Computed values

Compound & Space group & Case & Functional & Remark & Result \\
\hline
CsKAgSbCl$_6$ & F-43m & - & PBEsol+D3 & - & orientationally averaged effective hole mass (harmonic average) 0.333 m0; Voigt–Reuss–Hill shear modulus 14.83 GPa; VRH Young's modulus 39.83 GPa; maximum zone-centre vibrational frequency of the computational cell 303.8 cm^-1; Poisson's ratio (Hill) 0.343; longitudinal sound velocity v$_l$ (polycrystalline) 4.145 km s⁻¹ \\
B$_8$As$_4$BiSb$_3$ & I-4m2 & - & DFT (PBE) & - & orientationally averaged effective hole mass (harmonic average) 0.212 m0; B$_2$AsSb–B$_2$AsBi mixing energy (P-4m2 endmembers as reference) 3.081 meV atom⁻¹ \\
orthorhombic germanium monosulfide & - & 2D sheet, 1-layer & DFT (PBE) & - & orientationally averaged effective hole mass (harmonic average) 0.382 m0 \\
ordered In$_{0.5}$Ga$_{0.5}$Se & P6$_3$mc & - & DFT (LDA) & - & orientationally averaged effective hole mass (harmonic average) 0.119 m0 \\
Mg3TeSe2 & Cmc21 & - & DFT (PBEsol) & - & orientationally averaged effective hole mass (harmonic average) 0.529 m0; Voigt–Reuss–Hill shear modulus 13.24 GPa; VRH Young's modulus 36.09 GPa; maximum zone-centre vibrational frequency of the computational cell 287.5 cm^-1; MgTe–MgSe mixing energy (P63mc endmembers as reference) 5.785 meV atom⁻¹; Poisson's ratio (Hill) 0.363 \\
ScInGa$_3$AlN$_6$ & Cm & - & DFT (PBEsol) & doubtful & orientationally averaged effective hole mass (harmonic average) 1.264 m0 \\
BiSbSTe$_2$ & R3m & 2D sheet, 1-layer & PBE+D3(BJ) & - & orientationally averaged effective hole mass (harmonic average) 0.516 m0 \\
WSSe & P-3m1 & - & DFT (LDA) & - & orientationally averaged effective hole mass (harmonic average) 0.760 m0 \\